Calculated properties

Sr2PdZn3Ga4 in C222 was studied in HSE06, where its density of states within about 0.4 eV of the Fermi level equals 0.343 states/eV per atom.

Within r2SCAN, WRuGe2 in Fm-3m is found to have a density of states within about 0.4 eV of the Fermi level of 1.052 states/eV per atom.

Within PBEsol, Pb on the Al site (Pb_{Al}) (14-fold site) in LuMn4Al8 in C2/m (1-in-16 replacement) is found to have a density of states within about 0.4 eV of the Fermi level of 0.692 states/eV per atom.

Ag substituting for Fe (site 1 of 3) in MnFe6Co7 in P2/m (16.7% Ag) was studied in HSE06, where its density of states within about 0.4 eV of the Fermi level equals 0.306 states/eV per atom, its spin polarisation near the Fermi level equals -26.88 %, its net spin moment of the cell equals 31.57 μB and its largest spin moment on one atom equals 3.721 μB.

Within LDA, a neutral interstitial O atom (O_{i}) in ordered Hf0.5Zr0.5Ga in C2 (32-atom supercell) is found to have a density of states within about 0.4 eV of the Fermi level of 0.520 states/eV per atom.

In substituting for Pd in TiPdNi4 in F-43m (1 in 4) was studied in PBEsol, where its density of states within about 0.4 eV of the Fermi level equals 0.934 states/eV per atom.

Sr2AgPdNi8 in P-6m2 was studied in r2SCAN, where its density of states within about 0.4 eV of the Fermi level equals 0.878 states/eV per atom, its spin polarisation near the Fermi level equals -64.33 % and its largest spin moment on one atom equals 0.671 μB.

Within r2SCAN, Co on the Rh site (Co_{Rh}) in LaRhSn2 in R-3m (1-in-8 replacement) is found to have a density of states within about 0.4 eV of the Fermi level of 0.542 states/eV per atom.

Mg2Pd in I4_1/amd was studied in PBEsol, where its density of states within about 0.4 eV of the Fermi level equals 0.392 states/eV per atom.

ScZr2Al3 in Imma was studied in HSE06, where its density of states within about 0.4 eV of the Fermi level equals 0.566 states/eV per atom.

Mo2Re2S5Te2Se in Pm was studied in vdW-DF2, where its density of states within about 0.4 eV of the Fermi level equals 0.411 states/eV per atom.

Zn on the Ge site (Zn_{Ge}) (next to 2 Ge and 8 Hf) in Hf4MoGe3 in C2/c (1-in-12 replacement) was studied in optB88-vdW, where its density of states within about 0.4 eV of the Fermi level equals 0.595 states/eV per atom.

Ba2Au4In3Sb in C222 was studied in PBEsol, where its density of states within about 0.4 eV of the Fermi level equals 0.529 states/eV per atom.

Within PBEsol, a neutral Ni-on-S antisite (Ni_{S}) (4-fold site) in Ni4AuS8 in F-43m (26-atom supercell) is found to have a density of states within about 0.4 eV of the Fermi level of 0.530 states/eV per atom.

Within r2SCAN+D3(BJ)-ATM, In3N2P in Cmc2_1 is found to have a density of states within about 0.4 eV of the Fermi level of 0.050 states/eV per atom.

Co on the Ni site (Co_{Ni}) (site 3 of 5) in FePtNi5 in R3m (5% Co doping) was studied in r2SCAN, where its density of states within about 0.4 eV of the Fermi level equals 0.984 states/eV per atom, its spin polarisation near the Fermi level equals -71.37 %, its net spin moment of the cell equals 27.81 μB and its largest spin moment on one atom equals 2.912 μB.

Within HSE06+D3(BJ), a neutral Se-on-Mo antisite (Se_{Mo}) (site 1 of 3) in NbMo3S4Se4 in Pmm2 (24-atom supercell) is found to have a density of states within about 0.4 eV of the Fermi level of 0.331 states/eV per atom.

Ru substituting for Al in B2 RhAl in Pm-3m (12.5% Ru) was studied in AM05 (remark: doubtful: the run may have ended in a false, metastable or unconverged electronic or spin state), where its density of states within about 0.4 eV of the Fermi level equals 0.707 states/eV per atom, its net spin moment of the cell equals 0.000 μB and its largest spin moment on one atom equals 0.000 μB.

Within PBEsol, a neutral missing Nb atom (V_{Nb}) (8-fold site) in Nb3Ru5B2 in P4/mbm (40-atom supercell) is found to have a density of states within about 0.4 eV of the Fermi level of 0.461 states/eV per atom.

A neutral missing Pt atom (V_{Pt}) (next to 10 Cu and 2 Pt) in Pt3Cu5 in Cmmm (32-atom supercell) was studied in r2SCAN, where its density of states within about 0.4 eV of the Fermi level equals 0.601 states/eV per atom.

A neutral missing Si atom (V_{Si}) in Ge6SiC in R3m (32-atom supercell) was studied in GFN1-xTB (tight binding), where its density of states within about 0.4 eV of the Fermi level equals 0.284 states/eV per atom.

Pd on the Ta site (Pd_{Ta}) (6-fold site) in Ta4AlC3 in P6_3/mmc (12.5% Pd doping) was studied in AM05, where its density of states within about 0.4 eV of the Fermi level equals 0.279 states/eV per atom.

Ag3AuGeSb3 in P4/mmm was studied in vdW-DF-C09, where its density of states within about 0.4 eV of the Fermi level equals 0.489 states/eV per atom.

In2AlTe4 in I-42m was studied in PBEsol, where its density of states within about 0.4 eV of the Fermi level equals 0.288 states/eV per atom, its elastic constant C11 equals 47.57 GPa, its elastic constant C12 equals 15.22 GPa, its elastic constant C13 equals 15.27 GPa, its elastic constant C33 equals 12.33 GPa and its elastic constant C44 equals 14.50 GPa.

Within PBEsol, Sc9Ni3PtAu5 in Cm (close pair) (remark: doubtful: the cells may differ in a second way, such as a distortion that only some of them made, so their differences needn't come from the stated change) is found to have a density of states within about 0.4 eV of the Fermi level of 0.729 states/eV per atom and an interaction energy of the pair (negative for attraction) of 0.059 eV.

A neutral H interstitial in ScAgGa in P-6m2 (36-atom cell) was studied in LDA, where its density of states within about 0.4 eV of the Fermi level equals 0.600 states/eV per atom.

Within r2SCAN, W on the Ti site (W_{Ti}) (site 3 of 3) in Zr2Ti5N7 in I4/mmm (10% W doping) is found to have a density of states within about 0.4 eV of the Fermi level of 0.395 states/eV per atom.

Within r2SCAN, Zr substituting for Ti in Ti2O3 in Immm (7.14% Zr) is found to have a density of states within about 0.4 eV of the Fermi level of 0.427 states/eV per atom.

Cu on the Si site (Cu_{Si}) in YSi2 in P6/mmm (1-in-16 replacement) was studied in TM, where its density of states within about 0.4 eV of the Fermi level equals 0.466 states/eV per atom.

Li on the Zn site (Li_{Zn}) in Ca2Rh3Zn in R-3m (1-in-4 replacement) was studied in HSEsol, where its density of states within about 0.4 eV of the Fermi level equals 0.453 states/eV per atom.

Hf2RuSi2 in P4/mbm was studied in MVS, where its density of states within about 0.4 eV of the Fermi level equals 0.362 states/eV per atom.

Vanadium on the Ti site (next to 8 Al and 4 Ti) in Ti3InAl2 in P4/mmm (1-in-12 replacement) was studied in TM, where its density of states within about 0.4 eV of the Fermi level equals 0.822 states/eV per atom.